Simulation summary

When an O atom (bonded to 1 In, 1 Ga and 1 Zn; to 1 In, 1 Ga and 2 Zn without the defect; 3.69 Å from the defect) at an O vacancy holding two H (charge +2; as one H on metal and a hydroxyl; the missing O was bonded to 3 In and 1 Ga; nearest metals In at 2.1 Å, In at 2.2 Å, Ga at 2.4 Å, In at 2.4 Å and Ga at 3.7 Å) in In-Ga-Zn oxide (amorphous, 3:2:1 metal atomic ratio) is calculated with r2SCAN (remark: such values missed their lab check; a learned potential made the glass), the nuclear quadrupole coupling constant C_Q of ¹⁷O is 4.48 MHz and the EFG asymmetry parameter η is 0.71.

We ran r2SCAN on wurtzite CdSe (P63mc) with Br on 2.78% of the Se sites (4.9×10²⁰ cm⁻³) (periodic array of neutral dopants, at the undoped r2SCAN+rVV10 lattice, site symmetry 3m) (remark: not checked against measurements) and found that its mean bond distance between the bromine atom and its first neighbours is 2.874 Å, its smallest first-neighbour distance around bromine is 2.867 Å, its maximum Br–ligand bond length is 2.896 Å, its deviation of the bromine position from the ideal site is 0.00 Å and its average first-nearest-neighbor (1NN) distance at the host site prior to substitution is 2.642 Å.